{"formula": "TaZrN2", "sg": "P-62m", "xc": "DFT-HSE06", "electronic density of states near the Fermi level (within about 0.4 eV) [states/eV per atom]": 0.427}
{"formula": "SrCuGe", "sg": "P6̄m2, hexagonal", "xc": "DFT-PBEsol", "(ρλ)_ab [10⁻¹⁶ Ω m²]": 10.96}
{"formula": "SrPb₂Br₅Cl", "sg": "Cm, monoclinic", "case": "at the lattice parameters of CaPb₂Br₅Cl", "xc": "DD-r2SCANH", "theoretical band gap E_g [eV]": 5.22}
{"formula": "CaHf2Pt2", "sg": "I4/mmm", "xc": "MS-B86bl", "formation energy from the elements [eV atom⁻¹]": -0.89}
{"formula": "LaLu₅WO₁₂", "sg": "P1, triclinic", "xc": "DFT-r2SCAN", "formation energy from the elements [eV atom⁻¹]": -3.57}
{"formula": "ordered Sr₂Cd₀.₅Hg₀.₅As₂", "sg": "Cm, monoclinic", "xc": "SG4", "formation energy from the elements [eV atom⁻¹]": -0.89}
{"formula": "Ti₂RuRh", "sg": "Fm3̄m, cubic", "xc": "M06-SX", "theoretical band gap E_g [eV]": 0.00}
{"formula": "InB₂AsSb₂", "sg": "P3m1, trigonal", "xc": "BEEF-vdW", "bulk elastic modulus [GPa]": 37}
{"formula": "NaLi₂Au₃C₆", "sg": "R32, rhombohedral", "xc": "DFT-r2SCAN", "static dielectric constant κ": 7.3}
{"formula": "PtAu₃", "sg": "P4/mmm, tetragonal", "xc": "DFT-r2SCAN", "Debye temperature from elastic constants [K]": 150.5}
{"formula": "InGa₅Se₅S", "sg": "Cm, monoclinic", "xc": "MS-B86bl", "CBM effective mass [m_0]": 0.15}
{"formula": "ordered Ba₀.₅Sr₀.₅CuP", "sg": "P3̄m1, trigonal", "xc": "PET-OMAD-S (machine-learned potential)", "G_H [GPa]": 41.74, "VRH Young's modulus [GPa]": 102.9, "stiffness matrix element C11 [GPa]": 133.1, "stiffness matrix element C12 [GPa]": 34.76, "stiffness matrix element C13 [GPa]": 38.13, "stiffness matrix element C33 [GPa]": 95.09}
{"formula": "AlCu₃", "sg": "P4/mmm, tetragonal", "xc": "DFT-r2SCAN", "formation energy from the elements [eV atom⁻¹]": -0.19, "experimental value": "AlCu3 (phase not stated): formation enthalpy = -16.8 kcal/mol, or -0.182 eV/atom (298 K)"}
{"formula": "BaMnCoP₂", "sg": "I4̄m2, tetragonal", "xc": "MS-B86bl", "electronic density of states near the Fermi level (within about 0.2 eV) [states/eV per atom]": 0.544}
{"formula": "TiAuNiAl", "sg": "F4̄3m, cubic", "xc": "MACE-MPA-0 (machine-learned potential)", "stiffness matrix element C11 [GPa]": 136.1, "stiffness matrix element C12 [GPa]": 149.2, "stiffness matrix element C44 [GPa]": 51.73}
{"formula": "AgTe₂S", "sg": "Cm, monoclinic", "xc": "rVV10", "electronic density of states near the Fermi level (within about 0.2 eV) [states/eV per atom]": 0.454, "average electron speed at the Fermi level [10⁵ m/s]": 4.357}